Simulation summary

B1 cadmium sulfide, +0.5% uniaxial strain along [110] by DFT-HSE06 -> calculated smallest valence-to-conduction band gap at the same k-point 2.698 eV [experiment: unstrained CdS (wurtzite, P63mc): band gap = 2.45 eV]
BaSrPtO3 (space group C2/m) by DFT-PBEsol -> elastic Debye temperature θ_D 334.2 K
monoclinic W₂SrO₆ (space group C2/m) by DFT-r2SCAN (remark: without LO-TO splitting) -> ω_max(Γ) 778 cm^-1
trigonal Mn₂Cd₂SeTe₃ (space group P3m1) by PET-OMat-S (machine-learned potential) (remark: not the ground state) -> lowest ω_opt(Γ) (< 0 if imaginary) 23.65 cm^-1
monoclinic K₃Na₂Br₅ (space group C2/m) by DFT-PBEsol -> bulk modulus B_0 17 GPa
rhombohedral Hg₅Se₂Te₃ (space group R3m) by GAM -> atomic volume 36.8 Å³/atom
orthorhombic HgAs₂ (space group Pna2₁) by DFT-r2SCAN (remark: doubtful) -> static dielectric constant κ 20.6
monoclinic VF₂Cl₂ (space group P2/c), at 6 GPa by rVV10 -> lowest ω_opt(Γ) (< 0 if imaginary) 94.05 cm^-1
tetragonal AlIn₃As₄ (space group P4̄m2) by PET-OMat-S (machine-learned potential) -> atomic volume 28.0 Å³/atom
Ag2NiSn (space group P4/mmm) by MACE-MPA-0 (machine-learned potential) -> bulk modulus B_0 88 GPa
triclinic VNbMnO₆ (space group P1) by DFT-HSE06 -> formation enthalpy -2.45 eV atom⁻¹
rhombohedral CsNbBr₆ (cesium hexabromoniobate(V)) (space group R3̄m) by DFT-PBEsol -> average electron effective mass 0.71 m_e
Ba3Bi2Se6 (space group R-3m), on the lattice of Sr3Bi2Se6 by rVV10 -> lowest ω_opt(Γ) (< 0 if imaginary) 31.30 cm^-1
orthorhombic Bi₂Sc₃Se (space group Immm) by AM05 -> atomic volume 24.3 Å³/atom
monoclinic InKRb₂IBr₃ (space group Pm) by DFT-HSE06 -> atomic volume 42.0 Å³/atom
tetragonal Cd₄SSe₂Te (space group I4̄2m) by HISS -> calculated E_g 1.89 eV